Calculated properties

| Formula | Symmetry | Case | Method | Remark | Result |
|---|---|---|---|---|---|
| hexagonal gallium nitride | - | Fe-Mg pair (Fe_Ga–Mg_Ga), charge -1, spin 5/2, about Cs symmetry, nucleus: N with 3 Ga at 1.94 Å and 1 Fe at 1.98 Å, 1.98 Å from the atom with the most spin, mean of 2 alike | HSE06 | - | ¹⁴N HFC principal value Aii (lowest in magnitude) 3.80 MHz; principal component of A(¹⁴N) with the second-largest magnitude 3.98 MHz; principal ¹⁴N hyperfine coupling constant of largest magnitude 6.88 MHz; core-polarization contribution to the ¹⁴N isotropic hyperfine coupling constant -1.43 MHz |
| tetragonal P42/nmc ZrO2 with Ge and Ce substituting 6.25% and 6.25% of the cations, respectively | - | stress-free, one quasi-random Zr28Ge2Ce2O64 cell | LDA | not checked against measurements | calculated VBM–CBM gap (counting any defect levels) 2.40 eV |
| interstitial H defect in the near-interface region of an amorphous HfO2/monolayer WS2 stack | - | 5.6 Å into the amorphous HfO2 from interface 2, bonded to 1 O at charge +1, bonded to 3 Hf at charge -1, Fermi level at the VBM of monolayer WS2, against H2 molecules | HSE06+D3(BJ) | one site in one model; the H stays a proton, with its electrons on the stack's own atoms; not checked against measurements | ΔHf (q = 0) 2.32 eV |
| C5H5N adsorbed on bare NiO(100) | - | coverage 0.73 per nm², intact | r2SCAN+rVV10 | no Hubbard U | length of the shortest adsorbate-to-surface N-Ni bond 2.04 Å |
| In-P bond breaking by HF(aq) in InP modeled as an In(OH)2(H2O)-PH2 cluster | - | 6 further explicit waters, etchant at 1 mol/L, a path on which the metal first binds the new group | ωB97M-V/C-PCM//B3LYP-D4 | this method missed its lab check; the change with temperature is unreliable; the metal has fewer neighbors than in many solids, so may react far more easily than its film; the metal may hold too few waters; ωB97M-V's barriers on metals are below measured ones | log10(k_Eyring/s⁻¹) per bond at 80 °C with 1 mol/L etchant -2.3 |
| Si/Ti-terminated Ti5Si3(0001) with O in a subsurface interstitial position | - | the most weakly bound atom of an adsorbed layer of 4.2 O atoms/nm² (2 per cell), with the others left on the surface, most stable site 2.15 to 4.3 Å deep | BEEF-vdW on rescaled rev-vdW-DF2 geometries | the same calculation in rev-vdW-DF2 missed its lab check on pure metals; run without spin, though it may be magnetic | ΔE relative to on-surface O -2.14 eV |
| bare amorphous-InGaZnO4 surface | - | band of the antisymmetric C-H stretch of CH3 bonded to Ga (2 modes per cell) at the reacting site after the step AlMe2* → AlMe* + Me* (earlier: AlMe3 monomer dissociates at its bond to Me), 1.2 nm² cell | rev-vdW-DF2 | such values missed their lab check in r2SCAN+rVV10; one small patch, and a learned potential made the glass; the product may have lower forms | intensity-weighted mean harmonic frequency 3042 cm-1 |
| Si(100)-(2×1), with one OH and one H on each dimer, and every OH on the same side of the row | - | Cl atom (bonded to Si of the surface) of reacted SnCl4 (split into Cl3Sn (on Si) and Cl (on Si)), coverage 0.85 per nm² | HSE06 ΔSCF on r2SCAN+rVV10 geometries | its lab check passed, but had no case like this; the surface is metastable, as it has a lower form; other products may be lower | EB(Cl 2p3/2) (adsorbate-free surface E_vac = 0, calibrated to one experimental line) 203.72 eV |
| the product complex of the gas-phase ligand exchange Ru(Me-amd)2(CO)2 + SiH(CH3)3 → RuH(Me-amd)(CO)2 + Si(CH3)3(N(C(CH3)(NCH3))(CH3)) | - | singlet; Me-amd: N,N'-dimethylacetamidinate | PW6B95-D3(BJ)//ωB97X-D3(BJ) | not checked against measurements | enthalpy change from the free reactants at 298 K -60.1 kJ/mol |
| first intermediate in the aqueous cleavage of the Si-Si bond of SiH(NH2)2-SiH3 (a cluster model of silicon-rich nitride) by HF | - | 3 further explicit waters, etchant at 1 mol/L, associative path; at this point: adduct | ωB97M-V/SMD//B3LYP-D4 | - | Si–Si(leaving group) Wiberg bond index 0.93; IAO charge on the central Si atom 1.17 e; IAO charge on the leaving Si 0.30 e; Si-F Wiberg bond order (new bond) 0.44 |
| amorphous ternary oxide containing indium and gallium in a mole ratio of 1 to 1 | - | hydroxyl's O at interstitial H (charge +1) | HSE06 ΔSCF on r2SCAN geometries | a learned potential made the glass; without the cell's charged background, about 0.2 eV higher per unit of positive charge; some sites include a lasting rearrangement of the glass | ΔEB(O 1s) averaged over the 9 sites with a first coordination shell of 1 In and 1 Ga, measured from the mean O value in the film without defects 1.25 eV |
| B migration toward the Co/Si-terminated (110) face of CoSi2 from just beneath it | - | 1.2 B atoms/nm², from its most stable site 2.15 to 4.3 Å deep to that up to 2.15 Å deep | RPBE on rescaled rev-vdW-DF2 geometries | not checked against measurements; a lower route may have been missed; the saddle leads to a state with a displaced host atom; not the effective barrier, as the route passes a lower minimum that would trap the atom | saddle-point energy relative to the initial site, ZPE not included 0.85 eV |
| TiSi2 | Fddd | randomly placed Nb atoms on Ti sites, 11.9 per 100 lattice sites, or 36% of the Ti sites, atoms at rest, averaged over directions | LDA + Kubo-Greenwood on PBEsol geometries | the extrapolation to zero broadening is over 20% unsure | residual resistivity ρ0 20.4 micro-ohm cm; concentration-normalised residual resistivity of the defects 1.7 μΩ cm per % of sites |
| monoclinic zirconium dioxide | P21/c | As replacing O, on the O site with 3 Zr neighbours at a mean 2.09 Å, net spin 1 μB at charge 0 and 0 μB at charge -1 | r2SCAN + one-dimensional multiphonon theory with HSE06 coupling | it has rearranged away from the named sites; one charge is never the lowest (negative U); such values missed their lab check badly, and real capture can be far faster | electron-capture cross section of the 0 charge state at room temperature, direct multiphonon process 2.1e-16 cm² |
| an N vacancy with added O near the interface of Si3N4 on Si(001) | - | 2.1 Å into the amorphous Si3N4 from interface 1 | TASK | one site in one model; one charge is only metastable; includes a wider rearrangement of the stack; the defect moves or rebonds away from this site; the same calculation in HSE06 missed its lab check | defect level (0/-1) above EV of silicon -0.83 eV |
| cubic scandia | - | N replacing O, net spin 2 μB at charge +3 and 1 μB at charge +2 | DD-r2SCAN | one charge is never the lowest (negative U) | transition level ε(3+/2+) measured from the VBM 1.67 eV; transition level ε(3+/2+) measured down from the CBM 5.04 eV |
| interstitial H in amorphous In-La oxide (In:La = 5:1) | - | mean over sites | HSE06 (relaxed in HSE06) + transition-state theory with r2SCAN prefactors | a learned potential made the glass; not checked against measurements; a larger cell would probably lower r2SCAN's barrier at some sites | log10 of the rate in Hz at 100 °C for the lowest-barrier hop that takes H off a metal and into a hydroxyl, charge -1 -0.7; log10 of the rate in Hz at 250 °C for the lowest-barrier hop that takes H off a metal and into a hydroxyl, charge -1 3.2; log10 of the rate in Hz at 400 °C for the lowest-barrier hop that takes H off a metal and into a hydroxyl, charge -1 5.4 |
| α-cristobalite SiO2(101) with 2.4 OSiMe3 and 2.4 OH per nm² | - | surface Si atom (bonded to O and 2 C, and to F of the adsorbate; 1.4 Å below the adsorbate-free surface's top heavy atom) beside reacted SF4 (split into CH3F3S (with CH3 from the slab, with no bond to the surface) and F (on Si)), coverage 0.61 per nm² | HSE06 ΔSCF on r2SCAN+rVV10 geometries | its lab check passed, but had no case like this; one of several forms of this termination; other products may be lower | EB(Si 2p3/2) (adsorbate-free surface E_vac = 0, calibrated to one experimental line) 106.84 eV; EB(Si 2p3/2) − EB(substrate Si 2p3/2) -1.03 eV |
| NiSi (nickel monosilicide) | Pnma | complex of substitutional Pt_Ni with off-centre N_Ni, MnP type structure, 96-site supercell | r²SCAN | not checked against measurements; may include binding to the vacancy beside N; only an order of magnitude, with no vibrational entropy | log10 of the equilibrium association constant K = [XY]/([X][Y]) in dilute solution at 100 °C (pair and free-solute concentrations per host atom) 5.1; log10 of the equilibrium association constant K = [XY]/([X][Y]) in dilute solution at 400 °C (pair and free-solute concentrations per host atom) 3.0 |
| gaseous B(PH3) | - | name: (phosphine)boron | binary-encounter-Bethe (BEB) theory on G0W0 levels//ωB97X-D3(BJ) | not checked against measurements; a ground state's spin is unsure | ⟨σ_ion v⟩ for Maxwellian electrons at kT_e = 2 eV 9.1e-16 m³/s; ⟨σ_ion v⟩ for Maxwellian electrons at kT_e = 3 eV 4.6e-15 m³/s; ⟨σ_ion v⟩ for Maxwellian electrons at kT_e = 5 eV 2e-14 m³/s; ⟨σ_ion v⟩ for Maxwellian electrons at kT_e = 10 eV 7.5e-14 m³/s |
| insertion RhH(CO)4(g) + SiF2(g) → Rh(SiHF2)(CO)4(g) | - | - | ωB97X-D3(BJ) | - | Rh···H separation in the product after cleavage of this bond 3.27 Å; Rh–H Mayer bond order in the product (broken bond) 0.03; newly formed Rh–Si bond distance in the product 2.34 Å; Mayer bond order between the newly bonded Rh and Si atoms in the product 0.84; newly formed Si–H bond distance in the product 1.48 Å; Mayer bond order between the newly bonded Si and H atoms in the product 0.93 |
| SiH2I2 adsorbed on Si-terminated PtSi(011) (axes b < a < c) precovered with 4.4 PF3 per nm² | - | 1.58 nm² cell | rev-vdW-DF2 | this method missed its lab check on clean surfaces; the layer has a lower arrangement that the search missed; the search may have missed a lower arrangement of the layer | energy of adsorption (negative = exothermic) -0.50 eV |
| single Hf adatom on one-layer MoTe2 | - | - | r2SCAN+rVV10 | this method missed its lab check on barriers; the adatom is metastable, as it's lower once it enters or rearranges the surface | activation energy for adatom hopping along the easiest direction 0.597 eV |
| polar orthorhombic (Pca21) Hf0.5Zr0.5O2 with La on 3.12% of the cation sites and P on 3.12% of the cation sites | - | stress-free, one quasi-random Hf15Zr15LaPO64 cell, uniform polarization reversal with the polar and spacer layers swapping roles | LDA | not checked against measurements | activation barrier for ferroelectric switching 51.2 meV per formula unit; ΔE between final and initial polarization states, E_final − E_initial, with dopants kept on their original sites 30.7 meV per formula unit; spontaneous polarization Ps (half the switched charge along c) 50.3 μC/cm² |
| Au | Fm-3m | Mn on Au's site at the 1/2⟨110⟩ edge dislocation, Burgers vector 1/2⟨110⟩, line along ⟨112⟩, glide plane (111), one defect per 10.0 Å of line | PBEsol | - | nearest-neighbor distance of Mn at the dislocation core 2.78 Å; Loewdin partial charge of the manganese atom at the dislocation core 0.51 e; Hirshfeld magnetic moment of Mn at the dislocation core 3.96 μ_B; distance from the dislocation core center to the most stable site 6.4 Å; excess Voronoi volume of the lowest-energy site, evaluated in the undecorated dislocation core -0.7 % |
| PtAl2 (platinum dialuminide) | Fm-3m | Sb replacing Pt, rich limits set by the pure elements or spontaneous vacancies, ignoring other compounds | optB86b-vdW on r2SCAN geometries | not checked against measurements | Sb impurity formation energy in the Pt-rich limit, referenced to bulk Sb 2.45 eV; Sb impurity formation energy in the Al-rich limit, referenced to bulk Sb -0.20 eV |
| SiC (silicon carbide) | F-43m | knocked-on carbon atom, bonded to 4 Si, 184-atom cell at 0 K, kicked along [-0.2 -1 -0.57], 29° from pointing at a bonded neighbour, on a line that passes 0.9 Å from the Si atom 1.6 Å ahead, one trajectory after a recoil of 35.7 eV | r²SCAN | not checked against measurements | total formation energy of the relaxed residual defects 6.42 eV |
| bare w-ZnO(10-10) | - | C atom (bonded to 2 H, O and C) of intact adsorbed EtOH, coverage 0.75 per nm² | PBEsol ΔSCF on r2SCAN+rVV10 geometries | not checked against measurements | ΔEB C 1s (ref. C bonded to 2 H, O and C in gaseous EtOH) -0.41 eV |
| amorphous In-Ga-Zn oxide (In:Ga:Zn = 2:3:1) | - | Ga atom (bonded to 5 O; 3.62 Å from the defect) at an O vacancy (charge +2; the missing O was bonded to 2 In, 1 Ga and 1 Zn; nearest metals In at 2.0 Å, Zn at 2.0 Å, In at 2.4 Å, Ga at 2.6 Å and Ga at 3.6 Å) | HSE06 on r2SCAN geometries | such values missed their lab check; a learned potential made the glass | C_Q(⁷¹Ga) -13.1 MHz |
| W (tungsten) | Pm-3n | Pd diffusion by exchange with a vacancy, on W's site, paired with a vacancy of W | r²SCAN | this method missed its lab check on differences between solutes | Q with thermal equilibrium vacancies 6.76 eV; extrinsic diffusion activation energy (fixed vacancy concentration) 3.00 eV |
| single Mo atom adsorbed on monolayer 1T-SnS2 | - | - | transition-state theory on r2SCAN+rVV10 | this method missed its lab check on barriers; assumes that the spin changes freely along the path | Γ_hop per path in the easiest direction at 25 °C 1.1e-14 s⁻¹; Γ_hop per path in the easiest direction at 100 °C 2.9e-09 s⁻¹; Γ_hop per path in the easiest direction at 250 °C 0.0044 s⁻¹; Γ_hop per path in the easiest direction at 400 °C 12 s⁻¹ |
| ferroelectric orthorhombic hafnia | - | Si-vacancy pair (Si_Hf–V_O), charge +1, at a 4-fold site of O, C1 symmetry, atom: the defect's Si, with 6 O as neighbours | HSE06 at r2SCAN's lattice | - | Einstein wavenumber ν̃_E in the stiffest direction with the remaining atoms held fixed 524 cm-1 |